ScAl3N4(010) [wurtzite (11-20)]/CuGaS2(101) heterointerface by r²SCAN+rVV10 with HSE06 band edges → VBO (ScAl3N4 relative to CuGaS2) -1.48 eV, CBO (ScAl3N4 relative to CuGaS2) 1.38 eV
ZnGeN2(100)/Zn2SnO4(101) [spinel (111)] heterointerface by r²SCAN+rVV10 with HSE06 band edges → VBO (ZnGeN2 relative to Zn2SnO4) 1.09 eV, CBO (ZnGeN2 relative to Zn2SnO4) 1.54 eV
BiGaO3(001)/MgS(100) heterointerface by r²SCAN+rVV10 with HSE06 band edges → VBO (BiGaO3 relative to MgS) -1.00 eV, CBO (BiGaO3 relative to MgS) -1.90 eV
AgScSe2(0001)/Ba2ZrS4(110) heterointerface by r²SCAN+rVV10 with HSE06 band edges → VBO (AgScSe2 relative to Ba2ZrS4) 1.55 eV, CBO (AgScSe2 relative to Ba2ZrS4) 1.53 eV
I-4 Cu2ZnSnS4(100) on Pm-3m SrTiO3(100) by r²SCAN+rVV10 with HSE06 band edges → VBO (Cu2ZnSnS4 relative to SrTiO3) 2.43 eV, CBO (Cu2ZnSnS4 relative to SrTiO3) 0.42 eV
InP(110)/InGaAs2(112) [zincblende (110)] heterointerface, fit 2 by r²SCAN+rVV10 (remark: not checked against measurements) → VBO (InP relative to InGaAs2) -0.41 eV, CBO (InP relative to InGaAs2) 0.40 eV
Bi2Se3O10(100)/InNbO4(110) heterointerface by r²SCAN+rVV10 with HSE06 band edges → VBO (Bi2Se3O10 relative to InNbO4) -0.05 eV
P43212 Cu2S(100) on P-4m2 InGaSb2(100) [zincblende (110)] by r²SCAN+rVV10 with HSE06 band edges → VBO (Cu2S relative to InGaSb2) -0.90 eV, CBO (Cu2S relative to InGaSb2) 0.31 eV
Ca4Sb2O(001)/trigonal Si3N4(10-10) heterointerface by r²SCAN+rVV10 with HSE06 band edges → VBO (Ca4Sb2O relative to Si3N4) 2.28 eV, CBO (Ca4Sb2O relative to Si3N4) -2.50 eV
Fm-3m MgO(100) on P4mm PbTiO3(210) by r²SCAN+rVV10 with HSE06 band edges → VBO (MgO relative to PbTiO3) -1.25 eV, CBO (MgO relative to PbTiO3) 2.59 eV
CaMg2N2(10-11)/CaGeN2(100) heterointerface by r²SCAN+rVV10 with HSE06 band edges → VBO (CaMg2N2 relative to CaGeN2) 1.08 eV, CBO (CaMg2N2 relative to CaGeN2) 0.38 eV
MgTa2O6(101)/AlF3(01-12) heterointerface by r²SCAN+rVV10 with HSE06 band edges → VBO (MgTa2O6 relative to AlF3) 3.49 eV, CBO (MgTa2O6 relative to AlF3) -2.81 eV